Computed values

| compound | space group | case | method | result |
|---|---|---|---|---|
| InGa2P3 | Cmc2_1 | biaxial ε∥ = +1.2%, (100) plane | PET-MAD-S 1.6 (machine-learned potential) | energy difference ΔE with respect to the unstrained lattice 3.114 meV atom⁻¹; avg. in-plane stress (+ = tension) 1.867 GPa |
| Nb4VCrC2N4 | Cm | biaxial ε∥ = -3%, (100) plane | PET-OMAD-S (machine-learned potential) | energy difference ΔE with respect to the unstrained lattice 39.86 meV atom⁻¹; avg. in-plane stress (+ = tension) -21.97 GPa |
| Cs2HfCl4Br2 | C2/m | biaxial ε∥ = +2%, (100) plane | PET-OMAD-S (machine-learned potential) | energy difference ΔE with respect to the unstrained lattice 1.454 meV atom⁻¹; avg. in-plane stress (+ = tension) 0.314 GPa |
| In3Al2As3Sb2 | R3m | +3% biaxial strain in the (10-10) plane | MACE-MPA-0 (machine-learned potential) | energy difference ΔE with respect to the unstrained lattice 13.30 meV atom⁻¹; avg. in-plane stress (+ = tension) 2.344 GPa |
| chalcopyrite CuAlTe2 | - | biaxial ε∥ = -1.6%, (001) plane | optB86b-vdW+U | energy difference ΔE with respect to the unstrained lattice 2.817 meV atom⁻¹; avg. in-plane stress (+ = tension) -1.033 GPa |
| In2AlN3 | I-4m2 | +1.5% biaxial strain in the (001) plane, other dimensions held | PET-OMat-S (machine-learned potential) | energy difference ΔE with respect to the unstrained lattice 5.854 meV atom⁻¹; avg. in-plane stress (+ = tension) 4.318 GPa |
| W2Mo2S7Se | P3m1 | biaxial ε∥ = +0.75%, (0001) plane | r2SCAN+D3(BJ) | energy difference ΔE with respect to the unstrained lattice 1.849 meV atom⁻¹; avg. in-plane stress (+ = tension) 2.141 GPa |
| Ruddlesden-Popper Ba2SnO4 | I4/mmm | uniaxially strained by -1% along [001] | r²SCAN | energy difference ΔE with respect to the unstrained lattice 0.907 meV atom⁻¹; σ (uniaxial, tension positive) -1.664 GPa |